First-principles data

crystal & symmetry & case & lab value & theory & remark & result \\
\hline
F2 Li2 Pb2 S1 Te1 & P4mm & - & - & GLLB-SC & - & hole mass (harmonic mean over directions) 0.495 m_e \\
Al2 Ba1 O6 Zr1 & R$\bar{3}$ & - & - & r2SCAN & doubtful & hole mass (harmonic mean over directions) 2.286 m_e \\
C$_{20}$H$_{28}$O$_4$ & P$\bar{1}$ & - & - & TM & doubtful & hole mass (harmonic mean over directions) 5.714 m_e \\
C2Cl4N3P & Cmcm & at 1 GPa & - & LDA & - & hole mass (harmonic mean over directions) 1.218 m_e \\
LaAgOSe & P4/nmm & - & - & PBEsol+SOC & - & hole mass (harmonic mean over directions) 0.389 m_e \\
Al2 Ga5 N7 & Imm2 & Imm2 order with 29% unlike pairs & - & r2SCAN & - & hole mass (harmonic mean over directions) 0.671 m_e \\
Ca1 Mn2 Nb1 O6 & P1 & - & - & r2SCAN & - & hole mass (harmonic mean over directions) 2.155 m_e; shear modulus (Hill average) 56.37 GPa; Young's modulus (Hill average) 149.0 GPa; largest spin moment on one atom 4.216 μB; Poisson's ratio (Hill average) 0.322; longitudinal speed of sound in a polycrystal 6.720 km/s \\
CdZnSSe & R3m & - & - & PBEsol & - & hole mass (harmonic mean over directions) 0.275 m_e \\
BeP2 & P21/c & -0.5% biaxial strain in the (010) plane & - & PBEsol & - & hole mass (harmonic mean over directions) 0.408 m_e; energy relative to the unstrained cell 0.513 meV/atom; mean in-plane stress, positive in tension -0.976 GPa \\
H1 I2 Sc1 & R3m & +3% shear strain between [1-100] and [0001] & - & optB88-vdW & - & hole mass (harmonic mean over directions) 0.900 m_e \\
wurtzite boron monophosphide & - & +6.75% shear strain between [1-100] and [11-20] & - & mBEEF & - & hole mass (harmonic mean over directions) 0.351 m_e; energy relative to the unstrained cell 31.24 meV/atom; shear stress 12.86 GPa \\
Ba2 La1 O6 Ta1 & R$\bar{3}$ & +1.5% uniaxial strain along [1-100], other dimensions held & - & AM05 & doubtful & hole mass (harmonic mean over directions) 1.849 m_e \\
Ba1 O8 Pb1 Sc4 & F$\bar{4}$3m & - & - & OFR2 & - & hole mass (harmonic mean over directions) 1.820 m_e \\
cubic gallium mononitride & - & -1.6% uniaxial strain along [110] & unstrained GaN (wurtzite, P63mc): hole mass 0.8 m_e (approximate) & LDA & - & hole mass (harmonic mean over directions) 0.375 m_e; energy relative to the unstrained cell 2.817 meV/atom; uniaxial stress, positive in tension -4.665 GPa \\
Ba1 Mg2 O7 Si2 & C2/c & - & - & r2SCAN & - & hole mass (harmonic mean over directions) 5.522 m_e \\
S4 Sn1 W1 & R3m & - & - & mTASK & - & hole mass (harmonic mean over directions) 0.687 m_e \\
calcium borophosphate & P3$_1$21 & - & - & LAK & - & hole mass (harmonic mean over directions) 1.371 m_e \\
Ag1 Al1 Ba1 F6 & P312 & at 3 GPa & - & LDA & doubtful & hole mass (harmonic mean over directions) 7.079 m_e \\
Cu1 S2 Y1 & R$\bar{3}$m & - & - & revTPSS & - & hole mass (harmonic mean over directions) 0.633 m_e \\
Bi2 Ge1 Te4 & R$\bar{3}$m & -2.4% uniaxial strain along [11-20] & - & TASK & - & hole mass (harmonic mean over directions) 0.182 m_e \\
S1 Se6 Sn1 Zn6 & R3m & - & - & r2SCAN & - & hole mass (harmonic mean over directions) 2.140 m_e \\
In3 La2 S6 Y1 & C2/m & +2.25% biaxial strain in the (010) plane, other dimensions held & - & r2SCAN & - & hole mass (harmonic mean over directions) 0.393 m_e; energy relative to the unstrained cell 8.209 meV/atom; mean in-plane stress, positive in tension 2.059 GPa \\
Br3 Cl1 K2 Pd1 & Amm2 & - & - & PBEsol & doubtful & hole mass (harmonic mean over directions) 3.164 m_e \\
La2CdO4 & Cmce & - & - & LDA (VWN) & doubtful & hole mass (harmonic mean over directions) 0.799 m_e \\